* tetragonal WGeSi (I4mm), neutral Si-on-Ge antisite, 27-atom cell: GGA-PBE mean outward shift of the defect site's first shell of neighbours -0.028 Å, largest shift of a host atom 0.037 Å
* Zn6S2Se3Te (P3m1), neutral Se-on-S antisite (site 2 of 2), 36-atom cell: r²SCAN mean outward shift of the defect site's first shell of neighbours 0.085 Å, largest shift of a host atom 0.102 Å
* α-CsCl (Pm-3m), neutral vacancy on the Cl sublattice, 32-atom cell: GGA-PBEsol mean outward shift of the defect site's first shell of neighbours 0.021 Å, largest shift of a host atom 0.021 Å
* monoclinic ordered Mg0.5Zn0.5O (Cm), neutral vacancy on the O sublattice (site 2 of 8), 32-atom cell: GGA-PBE mean outward shift of the defect site's first shell of neighbours -0.070 Å, largest shift of a host atom 0.293 Å
* monoclinic Y2Hf2O7 (C2/m), neutral vacancy on the O sublattice (4-fold site), 33-atom cell: GGA-PBEsol mean outward shift of the defect site's first shell of neighbours 0.019 Å, largest shift of a host atom 0.152 Å
* tetragonal CdHgSnS4 (I-4), neutral Sn-on-Hg antisite, 35-atom cell: GGA-PBEsol mean outward shift of the defect site's first shell of neighbours 0.190 Å, largest shift of a host atom 0.190 Å
* orthorhombic AlB2N3 (Cmc21), neutral vacancy on the Al sublattice, 48-atom cell: GGA-PBE mean outward shift of the defect site's first shell of neighbours 0.057 Å, largest shift of a host atom 0.169 Å
* tetragonal TiTaCo6 (P4/mmm), neutral Ta-on-Ti antisite, 32-atom cell: DFT-LDA mean outward shift of the defect site's first shell of neighbours 0.022 Å, largest shift of a host atom 0.023 Å
* rhombohedral InAlNSb (R3m), neutral vacancy on the In sublattice, 28-atom cell: r²SCAN mean outward shift of the defect site's first shell of neighbours 0.535 Å, largest shift of a host atom 0.543 Å
* fluorite-type PtAl2, neutral Al-on-Pt antisite, 24-atom cell: GGA-PBEsol mean outward shift of the defect site's first shell of neighbours 0.087 Å, largest shift of a host atom 0.087 Å
* trigonal Zn3SSeTe (P3m1), neutral S-on-Se antisite, 24-atom cell: GGA-PBEsol mean outward shift of the defect site's first shell of neighbours -0.083 Å, largest shift of a host atom 0.113 Å
* TiSnGe2O8 (Cmmm), neutral Sn-on-Ge antisite, 24-atom cell: GGA-PBEsol mean outward shift of the defect site's first shell of neighbours 0.114 Å, largest shift of a host atom 0.148 Å
* In2GaPAs2 (P3m1), neutral As-on-P antisite, 24-atom cell: GGA-PBEsol mean outward shift of the defect site's first shell of neighbours 0.058 Å, largest shift of a host atom 0.065 Å
* As2S3 (C2/m), neutral As vacancy (6-fold site), 30-atom cell: PBE+D3(BJ) mean outward shift of the defect site's first shell of neighbours 0.004 Å, largest shift of a host atom 0.430 Å
* triclinic Ga2AlAs2Sb (P1), neutral vacancy on the Ga sublattice (site 2 of 4), 24-atom cell: GGA-PBE mean outward shift of the defect site's first shell of neighbours -0.217 Å, largest shift of a host atom 0.379 Å
* ZB InAs, neutral vacancy on the As sublattice, 32-atom cell: GGA-PBE mean outward shift of the defect site's first shell of neighbours -0.241 Å, largest shift of a host atom 0.241 Å